1. HfPt3Se5Te3 (P3m1), V_Pt^× defect (site 3 of 3), 36 atoms per supercell, pure elements as reference: PET-OMat-S (machine-learned potential) (remark: doubtful: it includes the strain energy of another functional's geometry) formation energy 2.62 eV
2. Rh3Co (P6_3/mmc), V_Co^× defect, Co-rich environment, 24 atoms per supercell: DFT-PBEsol formation energy 1.75 eV
3. Zn3Ga5 (R-3m), V_Ga^× defect (next to 6 Ga), periodic cell with 32 atoms: SG4 density of electronic states g(E) within roughly 0.4 eV on either side of the Fermi level 0.355 states/eV per atom
4. La2AlGaO6 (P21/c): mBEEF (remark: doubtful) directionally averaged hole effective mass (harmonic mean) 1.565 m0